DFT results

Co (P63/mmc) (in shear on (11-22) along [11-2-3], other stresses relaxed) was studied in DFT (PBEsol), where its stiffness of the softest long-wavelength acoustic mode at a shear strain of 10.5% equals 20.0 GPa.